Calculated properties

HSE run on diamond cubic Si, Mn interstitial paired with Au at a substitutional site, charge +1, spin 3/2, about C3v symmetry, nucleus: Si with 4 Si at 2.33 to 2.36 Å, 6.01 Å from the atom with the most spin, mean of 3 alike (remark: may be spin-contaminated; sensitive to the k-mesh; the isotropic part lacks core polarization) finished: isotropic ²⁹Si hyperfine coupling a = 3.49 MHz, axial ²⁹Si hyperfine coupling b (A∥ = a + 2b) = 1.08 MHz
transition-state theory on r2SCAN+rVV10 run on GaAs (111)A (clean, 2x2 reconstruction), reaction H2S(g) → SH* + H* (dissociative adsorption; SH goes to the Ga atom and H to the As atom) at two bonded surface atoms (bare Ga and bare As), cell cross-section 1.66 nm² parallel to the surface (remark: this method missed its lab check on barriers) finished: log10 of the rate of crossing the barrier in s⁻¹ (from the gas at 1 Torr, per free site, 400 °C) = 0.8, log10 of the rate of crossing the barrier in s⁻¹ (from the gas at 1 Torr, per free site, 550 °C) = 1.1, log10 of the rate of crossing the barrier in s⁻¹ (from the gas at 1 Torr, per free site, 700 °C) = 1.4, log10 of the rate constant of crossing the barrier in s⁻¹ (from the adsorbed state, 400 °C) = 7.5, log10 of the rate constant of crossing the barrier in s⁻¹ (from the adsorbed state, 550 °C) = 8.3, log10 of the rate constant of crossing the barrier in s⁻¹ (from the adsorbed state, 700 °C) = 8.9
r²SCAN run on amorphous In-Ga-Zn oxide (In:Ga:Zn = 10:1:1), In atom (bonded to 5 O at 2.06 to 2.17 Å), defect-free, quenched sample 7 (remark: such values missed their lab check, which had only other elements; a learned potential made the glass) finished: quadrupole coupling C_Q of ¹¹⁵In = 301 MHz, field-gradient asymmetry η = 0.34
r2SCAN+rVV10 run on initially unpassivated silver (111) surface with fluorine adsorbed to an areal density of 4.6 atoms/nm², reaction 1/2 F2(g) → F(surface), simulation cell with a 0.86 nm² cross-section parallel to the surface (remark: this method missed its lab check) finished: mean reaction energy (from zero up to this coverage) = -2.88 eV, mean reaction energy (from 3.5 per nm² up to this coverage) = -2.84 eV
r2SCAN on HSE06 geometries run on hafnon (HfSiO4), P dopant on a Si site paired with a F dopant on an O site, charge +1, spin 1/2, about Cs symmetry, nucleus: O with 1 Si at 1.64 Å and 2 Hf at 2.13 to 2.28 Å, 2.78 Å from the atom with the most spin, mean of 2 alike (remark: this charge is never the stable one) finished: quadrupole coupling eQVzz/h of ¹⁷O = -2.55 MHz, net spin on the atom (in its Voronoi cell) = 0.054 electrons
r²SCAN run on polar orthorhombic (Pca21) ZrO2 with In on 6.25% of the cation sites and compensating vacancies on 1.56% of the O sites, (001) film at 0% biaxial strain, one quasi-random Zr30In2O63 cell, uniform polarization reversal through the tetragonal structure (remark: not checked against measurements) finished: switching barrier = 31.8 meV per formula unit, energy of the reversed state relative to the start, with the dopants left in place = 1.0 meV per formula unit, spontaneous polarization (half the charge switched along c) = 47.7 μC/cm²
PBE0-D3(BJ) on r2SCAN+rVV10 geometries run on amorphous InGaZnO4, reaction Zn-O + CH3OH → Zn-OCH3 + H-O of one molecule with one Zn-O bond, at one 1.99 Å bond picked for a low product, with the attacked Zn bonded to 5 O, and the leaving O to 1 Ga, 2 Zn and 1 In at angles of 88°, 104° and 137° to the bond (remark: a learned potential made the glass; the molecule splits at another bond first; the attacked bond doesn't fully break) finished: calculated gap of the cell at Γ (in the product) = 3.41 eV
PBEsol on r2SCAN geometries run on nickel silicide NiSi2 (space group Fm-3m, cubic), Pd interstitial (remark: not checked against measurements; it pushes an atom of Ni off its site) finished: solution energy (against bulk Pd) = 1.30 eV
HSE06-D3(BJ)//r2SCAN+rVV10 with a ωB97M-V cluster correction run on α-cristobalite SiO2(101) with 4.9 single silanols per nm², reaction O-InMe2* + H2Se → O-InMe(SeH)* + CH4 (co-reactant's ligand exchange; following O-H* + InMe3 → O-InMe2* + CH4; the grafted In is bonded to one O and one OH of the surface), 1.63 nm² cell (remark: not checked against measurements) finished: adsorption energy before reaction (negative if bound) = -0.43 eV, reaction energy (from the separated reactants to the separated products) = -1.44 eV, reaction energy (from the separated reactants to the adsorbed products, before desorption) = -1.57 eV, desorption energy of the gaseous product = 0.13 eV
HSE run on Ti on Ga's site with added H near the interface of amorphous Al2O3 on β-Ga2O3(-201), 2.3 Å from interface 1 on the β-Ga2O3 side (remark: one site in one model; its depth differs with its charge; not checked against measurements) finished: passivation reaction energy (negative if exothermic) exchanging atoms with H2 molecules (Fermi level at mid-gap of β-Ga2O3) = -0.89 eV
binary-encounter-Bethe (BEB) theory on G0W0 levels//ωB97X-D3(BJ) run on gaseous V(tBu)Cl3, name: (tert-butyl)trichlorovanadium (remark: not checked against measurements) finished: electron-impact ionization rate coefficient (Maxwellian electrons, kT = 2 eV) = 5.1e-16 m³/s, electron-impact ionization rate coefficient (Maxwellian electrons, kT = 3 eV) = 4.6e-15 m³/s, electron-impact ionization rate coefficient (Maxwellian electrons, kT = 5 eV) = 3.3e-14 m³/s, electron-impact ionization rate coefficient (Maxwellian electrons, kT = 10 eV) = 1.7e-13 m³/s
r2SCAN+rVV10//rev-vdW-DF2 run on NH2NH adsorbed on Ru(10-15) precovered with 1.8 acac per nm², 1.69 nm² cell, acac: acetylacetonate (remark: the same calculation in rev-vdW-DF2 missed its lab check on clean surfaces; the clean surface's cell may differ in width) finished: change in adsorption energy from the clean surface (positive if weaker) = -0.20 eV
G0W0@ωB97X-D3(BJ)//ωB97X-D3(BJ) run on gaseous ReI2, name: rhenium diiodide (remark: not checked against measurements) finished: binding energy of occupied level 7 (counted from the highest, with levels of like energy grouped) = 11.2 eV, binding energy of occupied level 8 (counted from the highest, with levels of like energy grouped) = 12.0 eV, binding energy of occupied level 9 (counted from the highest, with levels of like energy grouped) = 12.2 eV, binding energy of occupied level 10 (counted from the highest, with levels of like energy grouped) = 13.0 eV, binding energy of occupied level 11 (counted from the highest, with levels of like energy grouped) = 20.7 eV, binding energy of occupied level 12 (counted from the highest, with levels of like energy grouped) = 21.2 eV
r2SCAN ΔSCF on r2SCAN+rVV10 geometries run on bare Co(0001) slab, surface Co atom (bonded to 9 Co, and to C of the adsorbate; 0.1 Å above the adsorbate-free surface's top heavy atom; one of 3 alike) beside reacted CF2 (split into CF (on Co) and F (on Co)), adsorbed at an areal density of 1.19/nm² (remark: its lab check passed, but had no case like this; its calibration, in a metal, may not carry over; other products may be lower; about the mean of a spin-split line) finished: core-level Co 2p3/2 binding energy (from the Fermi level, calibrated to one measured line) = 778.43 eV
r2SCAN+rVV10 run on clean Ge(001)-2×1, reaction SnH4(g) → SnH3* + H* (dissociative adsorption; SnH3 goes to the Ge atom and H to the Sn atom) at neighbouring atoms of two dimers in one row (bare Ge and bare Sn), 2.56 nm² cell finished: Sn-Ge distance at the transition state (a bond that the reaction forms) = 3.86 Å, H-Sn distance at the transition state (a bond that the reaction forms) = 1.83 Å, Sn-H distance at the transition state (a bond that the reaction breaks) = 2.08 Å, lower bound on the transition state's imaginary frequency = 120 cm-1
HSE06+D3(BJ)//r2SCAN+rVV10 run on isolated hydrogen atom adsorbed on pristine monoclinic ZrO2(-111) (remark: not checked against measurements) finished: adsorption energy from the free atom (negative if bound) = -1.066 eV
ωB97X-D3(BJ) run on saddle point for the gas-phase PtF6 + H2O2 → Pt(OOH)F5 + HF protonolysis reaction, S = 1 pathway finished: magnitude of the imaginary frequency = 144 cm-1, total Hirshfeld charge on the first reactant's atoms = -0.29 e, net spin population on the first reactant's atoms = 1.00
rev-vdW-DF2 run on the transition state for diffusion of F into the Cu(100) surface, the most weakly bound atom of an adsorbed layer of 10.2 F atoms/nm² (6 per cell), with the others left on the surface, between its most stable site on the surface and that 2.15 to 4.3 Å deep (remark: the saddle leads to a state with another adatom moved) finished: height of F above the clean surface's top atoms = -2.42 Å, distance from F to the nearest Cu = 1.98 Å, distance from F to the nearest other F of the layer = 4.24 Å, Bader charge of F = -0.75 e
PBEsol on HSE06 geometries run on heterostructure of Al2O3 on 4H-SiC with (0001) substrate orientation, O vacancy (charge +2; 1.8 Å into the amorphous Al2O3 from the interface at the C face (000-1) of 4H-SiC; nearest its centre are O at 2.1 Å, Al at 2.1 Å and O at 2.5 Å) in a stack (remark: atoms' shifts narrowly missed their lab check; one small model of the interface; includes a wider rearrangement of the stack; atoms move off their sites) finished: initial-state Al 2p binding-energy shift caused by the defect (one atom 2.9 Å from the defect's centre, the higher in value of 2 sorts there) = 1.16 eV, initial-state O 1s binding-energy shift caused by the defect (one atom 2.9 Å from the defect's centre) = 0.87 eV, initial-state Al 2p binding-energy shift caused by the defect (one atom 3.0 Å from the defect's centre) = 0.73 eV, initial-state C 1s binding-energy shift caused by the defect (one atom 3.0 Å from the defect's centre) = 0.94 eV, initial-state O 1s binding-energy shift caused by the defect (one atom 3.0 Å from the defect's centre) = 0.97 eV, initial-state Al 2p binding-energy shift caused by the defect (one atom 3.2 Å from the defect's centre) = 1.01 eV
HSE06 on r2SCAN geometries run on amorphous In-Ga-Zn oxide (In:Ga:Zn = 1:4:1), O atom (bonded to 2 Ga and 1 Zn; 3.67 Å from the defect) at interstitial H (charge -1; as a hydroxyl; nearest metals Ga at 2.5 Å, Zn at 2.5 Å, Ga at 2.5 Å, Ga at 2.5 Å and Ga at 2.7 Å) (remark: such values missed their lab check; a learned potential made the glass; metals trap two of the electrons, and in HSE06 such forms are almost never as stable as charge +1; includes a lasting rearrangement of the glass) finished: quadrupole coupling C_Q of ¹⁷O = 4.88 MHz
r2SCAN on HSE06 geometries run on m-HfO2, Ti dopant on a Hf site paired with a N dopant on an O site, charge 0, spin 1/2, on the O site with 3 Hf at a mean 2.08 Å, about C1 symmetry, nucleus: O with 3 Hf at 2.13 to 2.22 Å and 1 Ti at 2.29 Å, 2.89 Å from the atom with the most spin (remark: this charge is never the stable one) finished: quadrupole coupling eQVzz/h of ¹⁷O = -1.32 MHz, net spin on the atom (in its Voronoi cell) = 0.020 electrons
r2SCAN on HSE06 geometries run on ordered Hf0.5Zr0.5O2 (space group Pc, monoclinic), Sc dopant on a Hf site, polar orthorhombic phase, Hf and Zr in alternate (001) planes, charge 0, spin 1/2, about C1 symmetry, nucleus: O with 1 Sc at 2.16 Å, 1 Hf at 2.25 Å and 1 Zr at 2.27 Å, with the most spin (remark: a lower, rearranged state exists) finished: quadrupole coupling eQVzz/h of ¹⁷O = -12.0 MHz, net spin on the atom (in its Voronoi cell) = 0.718 electrons
ωB97X-D3(BJ) run on the gas-phase abstraction Mo((CH3)3CN)2Cl2 + CH3 → Mo((CH3)3CN)2Cl + CH3Cl finished: reaction entropy at 298 K and 1 bar = 21.9 J/(mol K), zero-point contribution to the reaction enthalpy = 16.3 kJ/mol
HSE run on hexagonal BN, B monovacancy paired with an O dopant on a N site, at the measured lattice, charge -1, spin 1/2, about C2v symmetry, nucleus: N with 3 B at 1.44 to 1.49 Å, 2.47 Å from the atom with the most spin, mean of 2 alike finished: net p spin on the atom (in its PAW sphere) = 0.015 electrons